Simulation summary

crystal & symmetry & functional & remark & result \\
\hline
triclinic YHf$_2$SbO$_8$ & No. 1 & r²SCAN & - & magnetization M 0.00 μB/atom \\
tetragonal RaCdSiTe$_4$ & No. 82 & r²SCAN with spin-orbit coupling & - & VB-edge spin splitting Δ$_v$ from r2SCAN 20 meV; Rashba spin-orbit coupling strength at the top of the valence band in r2SCAN 0.41 eV Å; fraction of the valence-band-edge spin texture along a single axis (r2SCAN) 50 %; r2SCAN overall share of valence-band-edge spins along a single axis 50 %; spin splitting at the bottom of the conduction band with the r2SCAN meta-GGA 1 meV \\
orthorhombic LiEuBr$_3$ & No. 62 & r²SCAN & - & density 4.94 g/cm3; energy relative to competing phases 0 meV per atom; cohesive energy 3.64 eV per atom \\
perovskite ErScO$_3$ & - & PBE & 4f moments left out & magnetization M 0.00 μB/atom \\
TiAu4 & I4/m & PBE & - & mean atomic volume 17.4 Å³/atom \\
LaBiTe3 & R3m & r²SCAN+rVV10 & - & mean atomic volume 37.0 Å³/atom \\
tetragonal ordered Mg$_{0.75}$Cd$_{0.25}$S & No. 121 & HSEsol & - & calculated band gap 3.75 eV \\
monoclinic TiMoNi$_2$B$_2$ & No. 11 & HSE06 & - & calculated band gap 0.00 eV \\
BiNbO4 & Pnna & HSE06 with spin-orbit coupling & - & HSE06 direct–fundamental gap difference including SOC 0.11 eV; E$_g$(HSE06) − E$_g$(HSE06+SOC) 0.22 eV \\
LiZr2Si2 & P4/mbm & PBE & - & density 4.64 g/cm3; cohesive energy 5.29 eV per atom; density of states at the Fermi level 0.29 per eV per atom \\
monoclinic Cs$_2$CuTaS$_4$ & No. 5 & r²SCAN+rVV10 & - & magnetization M 0.00 μB/atom \\
monoclinic LiFe$_2$F$_6$ & No. 3 & r²SCAN+U & the magnetic order is undecided & maximum local moment m$_{max}$ 4.08 μB; magnetisation μ$_{0M}$ 0.46 T; min(E$_{non}$-FM) − E$_{FM}$ -20 meV per magnetic atom \\
orthorhombic LiBaNdTe$_3$ & No. 63 & PBE & 4f moments left out & magnetization M 0.00 μB/atom \\
orthorhombic CsZnScS$_3$ & No. 63 & r²SCAN+rVV10 & - & density 3.82 g/cm3; energy relative to competing phases -18 meV per atom; cohesive energy 4.35 eV per atom \\
monoclinic SrHgSiTe$_4$ & No. 5 & HSE06 & - & calculated direct band gap 0.87 eV \\
triclinic CsInGe$_2$Te$_6$ & No. 1 & r²SCAN+rVV10 & - & mean atomic volume 36.6 Å³/atom \\
tetragonal Ta$_3$FeC$_3$ & No. 129 & r²SCAN & - & mean atomic volume 11.3 Å³/atom \\
orthorhombic CsAgHgTe$_2$ & No. 67 & HSE06 & - & calculated band gap 1.66 eV \\
monoclinic Ba$_2$LaTaO$_6$ & No. 12 & r²SCAN & - & magnetization M 0.00 μB/atom \\
YScSb & P4/nmm & r²SCAN+rVV10 & the magnetic order is undecided & magnetization M 0.11 μB/atom \\
tetragonal MgBe$_2$BP$_2$O$_8$(PO$_4$) & No. 82 & HSE06 & - & magnetization M 0.00 μB/atom \\
tetragonal Mg$_2$SnSe$_4$ & No. 82 & r²SCAN+rVV10 & - & density 4.17 g/cm3; energy relative to competing phases 58 meV per atom; cohesive energy 3.53 eV per atom \\
monoclinic K$_2$InH$_2$(BH$_4$) & No. 11 & r²SCAN & - & density 2.00 g/cm3; energy relative to competing phases 36 meV per atom; cohesive energy 2.76 eV per atom \\
hexagonal NaPt$_6$TlB$_2$ & No. 191 & r²SCAN & - & density 15.63 g/cm3; energy relative to competing phases -51 meV per atom; cohesive energy 5.38 eV per atom; density of states at the Fermi level 0.25 per eV per atom \\